Calculated properties

| Formula | Symmetry | System | Functional | Result |
|---|---|---|---|---|
| Al3B4N7 | Cm, no. 8 | - | rVV10 | wavenumber of the lowest-lying optical phonon at the Brillouin zone centre (negative if imaginary) -111.7 cm⁻¹ |
| HfMoO5 | Pm | -4.5% uniaxial strain along [100] | PET-MAD-S 1.6+D3(BJ) (machine-learned potential) | strain energy 11.93 meV per atom; applied uniaxial stress (σ > 0 for tension) -6.342 GPa |